Simulation summary

At the r2SCAN+rVV10 level, C₁₈H₁₇NO (P1̄, No. 2) shows a bulk over shear modulus of 2.42, a longitudinal sound speed of 3.85 km/s, a transverse sound speed of 1.99 km/s, a mean sound speed of 2.22 km/s, a Debye temperature of 323 K and a minimum lattice thermal conductivity of 1.0 W/(m K).
At the DFT (r2SCAN) level, Ca2Pd21Si6 (Fm-3m) (remark: metallic, and in good metals electrons carry most of the heat) shows a bulk over shear modulus of 3.45, a longitudinal sound speed of 4.86 km/s, a transverse sound speed of 2.22 km/s, a mean sound speed of 2.51 km/s, a Debye temperature of 299 K and a minimum lattice thermal conductivity of 0.83 W/(m K).
According to DFT (r2SCAN), NiGaGe (R-3m) (remark: metallic, and in good metals electrons carry most of the heat) has a bulk over shear modulus of 2.91, a longitudinal sound speed of 4.82 km/s, a transverse sound speed of 2.34 km/s, a mean sound speed of 2.63 km/s, a Debye temperature of 319 K and a minimum lattice thermal conductivity of 0.88 W/(m K).
At the DFT (r2SCAN) level, Au₆Zn₈Ge (R3̄, No. 148) (remark: metallic, and in good metals electrons carry most of the heat) shows a bulk over shear modulus of 4.00, a longitudinal sound speed of 3.57 km/s, a transverse sound speed of 1.54 km/s, a mean sound speed of 1.74 km/s, a Debye temperature of 201 K and a minimum lattice thermal conductivity of 0.55 W/(m K).